Simulation summary

| Compound | Symmetry | Case | Functional | Remark | Result |
|---|---|---|---|---|---|
| Fe<sub>3</sub>GaSi<sub>2</sub> | P6/mmm | under biaxial strain of +0.8% in the (0001) plane | PET-OMat-S (machine-learned potential) | - | frequency of the highest optical mode at Γ in the computed cell 444.1 1/cm; energy difference ΔE with respect to the unstrained lattice 2.387 meV per atom; mean biaxial stress (tension positive) 3.427 GPa |
| As<sub>2</sub>PbRb<sub>2</sub> | Ibam | - | HSE | - | frequency of the highest optical mode at Γ in the computed cell 196.2 1/cm |
| AgBaO<sub>4</sub> | P-1 | - | HSE | - | frequency of the highest optical mode at Γ in the computed cell 1277 1/cm |
| hcp Ag | P63/mmc | - | PET-OMAD-S (machine-learned potential) | - | frequency of the highest optical mode at Γ in the computed cell 171.4 1/cm |
| GaIn<sub>3</sub>N<sub>2</sub>Sb<sub>2</sub> | Cm | - | r²SCAN | doubtful: differences from other cells or methods may come from unequal k-meshes, smearings or other settings | frequency of the highest optical mode at Γ in the computed cell 516.4 1/cm |
| Ca<sub>6</sub>S<sub>5</sub>Se | C2/m | - | HSE | - | frequency of the highest optical mode at Γ in the computed cell 275.2 1/cm |
| Cs2CaCl4 | I4/mmm | - | GGA-PBEsol | - | frequency of the highest optical mode at Γ in the computed cell 281.4 1/cm |
| Al<sub>2</sub>O<sub>5</sub>SSi<sub>2</sub> | Cm | - | HSE | - | frequency of the highest optical mode at Γ in the computed cell 905.3 1/cm; formation energy referenced to the P-31m phases of AlSiO<sub>3</sub> and AlSiS<sub>3</sub> 76.41 meV per atom |